First-principles data

CsRbFeH₄ (cesium rubidium iron hydride) (I-4m2) | LDA (remark: doubtful: it includes the strain energy of another functional's geometry) | formation energy -0.01 eV per atom
Ti-Rh compound TiRh₂ (Pnma) | r2SCAN-L (remark: doubtful: it includes the strain energy of another functional's geometry) | formation energy -0.72 eV per atom
MgScHf (P4/nmm) | WC (remark: doubtful: it includes the strain energy of another functional's geometry) | formation energy -0.02 eV per atom
Na1 P2 S6 Sc1 (Fdd2) | TPSS (remark: doubtful: it includes the strain energy of another functional's geometry) | formation energy -0.91 eV per atom
Ir-Pd-Sn compound Ir₂PdSn₄ (R-3m) | PBEsol | formation energy -0.33 eV per atom
LiCu₂AgO₄ (lithium copper silver oxide) (Pmm2) | SevenNet-l3i5 (machine-learned potential) | formation energy -0.68 eV per atom
Al4NPAs2 (Pmm2) | PET-OMAD-S (machine-learned potential) | formation energy -0.54 eV per atom
MgBeZn₂O₄ (magnesium beryllium zinc oxide) (I-42m) | PBEsol | formation energy -2.09 eV per atom
Al2 Mg1 S3 Se1 (Cm) | TM | formation energy -1.15 eV per atom
CsCdInP₂ (cesium cadmium indium phosphide) (C2/m) | HSE06 | formation energy -0.35 eV per atom
vanadium monoboride (Pnma) | optB88-vdW (remark: doubtful: it includes the strain energy of another functional's geometry) | formation energy -0.81 eV per atom; vs lab value: VB (Cmcm): formation enthalpy = -0.71768 eV/atom (298 K)
BaCaTe₄ (barium calcium telluride) (P4/nbm) | N12 (remark: doubtful: it includes the strain energy of another functional's geometry) | formation energy -1.02 eV per atom